Computed values

Calculations on YZrB4 (P6/mmm) with DFT (r2SCAN) yield an average volume per atom of 11.1 Å³ per atom.